Calculated properties

- Sr/Nb co-substituted Pca2₁ ZrO2 (Sr on 3.12% of cation sites, Nb on 6.25% of cation sites), zero external stress, random alloy modelled by one Zr29Nb2SrO64 SQS: r²SCAN+rVV10 (remark: not checked against measurements) Hill bulk modulus 200 GPa, Hill shear modulus 104 GPa
- polar orthorhombic (Pca21) Hf0.5Zr0.5O2 with La on 6.25% of the cation sites and W on 3.12% of the cation sites, stress-free, one quasi-random Zr15Hf14La2WO64 cell: r²SCAN (remark: not checked against measurements) Hill bulk modulus 175 GPa, Hill shear modulus 96 GPa
- polar orthorhombic (Pca21) Hf0.75Zr0.25O2 with Mg on 3.12% of the cation sites and compensating vacancies on 1.56% of the O sites, stress-free, one quasi-random Hf23Zr8MgO63 cell: GGA-PBEsol (remark: not checked against measurements) Hill bulk modulus 211 GPa, Hill shear modulus 104 GPa
- polar orthorhombic HfO2 (No. 29) with Y on 12.5% of cation sites, filling adjacent cation planes perpendicular to the b axis one after another, and compensating vacancies on 3.12% of O sites, no external stress, supercell composition Hf28Y4O62: HSE (remark: not checked against measurements) Hill bulk modulus 202 GPa, Hill shear modulus 97 GPa